{"formula": "ligand redistribution CuI(g) + AlH3(g) → CuH(g) + AlH2I(g)", "xc": "PW6B95-D3(BJ)//ωB97X-D3(BJ)", "remark": "not checked against measurements", "enthalpy of reaction at 298 K [kJ/mol]": 13.4}
{"formula": "gas-phase reaction WOI2 → WOI + I", "xc": "CCSD(T)//PBE0-D3(BJ)", "remark": "not checked against measurements", "reaction enthalpy at 298 K [kJ/mol]": 319.4}
{"formula": "the gas-phase protolysis SiCl(CH3)3 + HI → SiI(CH3)3 + HCl", "xc": "ωB97M-V//ωB97X-D3(BJ)", "enthalpy of reaction at 298 K [kJ/mol]": 17.7, "ΔGr at 1 bar and 100 °C [kJ/mol]": 18.2, "ΔGr at 1 bar and 200 °C [kJ/mol]": 18.3, "ΔGr at 1 bar and 300 °C [kJ/mol]": 18.4, "ΔGr at 1 bar and 400 °C [kJ/mol]": 18.6}
{"formula": "gas-phase reaction SiBrCl3 → SiBrCl2 + Cl", "xc": "CCSD(T)//PBE0-D3(BJ)", "remark": "not checked against measurements", "reaction enthalpy at 298 K [kJ/mol]": 446.6}